Simulation summary

Formula	Symmetry	Case	lab value	Theory	Remark	Result
Li3Ba2Pt12Ga2	C2/m	spin polarization neglected	-	DFT-r2SCAN	-	formation energy -0.60 eV/atom
TaNi2B2	I4/mmm	-	-	DFT-r2SCAN	-	D_calc 11.08 g/cm3; cohesive energy per atom 6.48 eV/atom; density of states at the Fermi level 0.409 per eV per atom
SrPdSn2Bi	I4mm	-	-	DFT-r2SCAN	-	calculated bandgap energy 0.00 eV
Au2O(PO4)	P-1	-	-	DFT-HSE06	-	calculated bandgap energy 2.74 eV
Ti5OsAs2	I4/mcm	-	-	DFT-PBE	-	formation energy -0.66 eV/atom
BaSF	Cmce	-	-	DFT-r2SCAN	-	formation energy -2.92 eV/atom
PbIBr	Pnma	-	-	rev-vdW-DF2	-	formation energy -0.78 eV/atom
Mn4Ni4H	I4/mmm	-	-	DFT-r2SCAN	-	maximum on-site magnetic moment 3.39 Bohr magnetons; μ_0M_s 2.12 T; magnitude of the spin polarization at the Fermi level 16 %; min(E_non-FM) − EFM 99 meV per magnetic atom
ScTc	Pmma	-	-	DFT-r2SCAN	-	maximum on-site magnetic moment 0.78 Bohr magnetons; μ_0M_s 0.00 T; magnitude of the spin polarization at the Fermi level 0.0 %; min(E_non-FM) − EFM -16 meV per magnetic atom
Cs2RbCl3	P-3m1	-	-	DD-r2SCANH with spin-orbit coupling	-	calculated bandgap energy 8.47 eV
AgSbSe2	P-3m1	-	-	HSEsol	-	magnetization M 0.00 μB/atom
GdPt2Sn	P63/mmc	-	-	DFT-r2SCAN	-	bulk modulus 137 GPa
Cs2UO4	I4/mmm	-	-	r2SCAN+U	-	volume per atom 20.8 Å³/atom
(111) Heusler YPd2Sb surface	-	-	-	r2SCAN+rVV10	-	vacuum work function 4.69 eV
BiI3	P42212	-	BiI3 (R-3): density 5.778 g/cm³ (293 K), cohesive energy 1.62 eV per atom (heats of formation)	DFT-PBE	-	D_calc 5.80 g/cm3; energy relative to competing phases 195 meV per atom; cohesive energy per atom 1.91 eV/atom
NaAlS2	Pna21	-	-	r2SCAN+rVV10	-	D_calc 2.13 g/cm3; energy relative to competing phases 9 meV per atom; cohesive energy per atom 4.16 eV/atom
NiSi5P4	I-4	-	-	r2SCAN+rVV10	-	magnetization M 0.00 μB/atom
Fe5Nb2O12	R3	-	-	r2SCAN+rVV10	-	cohesive energy per atom 5.88 eV/atom
Hg4S3	C2	-	-	HSE06+D3	-	formation energy -0.20 eV/atom
NaTl3Cl4	I-43m	-	-	r2SCAN+rVV10	-	D_calc 6.00 g/cm3; cohesive energy per atom 3.08 eV/atom
vacancy-ordered double perovskite Rb2SnBr6	Fm-3m	-	-	DFT-HSE06	-	calculated smallest direct gap 2.18 eV
Ba2AuI5	C2/m	-	-	DFT-HSE06	-	calculated smallest direct gap 4.33 eV; D_calc 4.46 g/cm3; energy relative to competing phases 31 meV per atom
MgZn3S4	P-43m	-	-	DD-RSH-CAM with spin-orbit coupling	-	calculated minimum direct energy gap less the fundamental gap with the dielectric-dependent range-separated hybrid DD-RSH-CAM 0.00 eV
Li3Co2RuO6	C2	-	-	r2SCAN+U	the magnetic order is undecided	magnetization M 0.00 μB/atom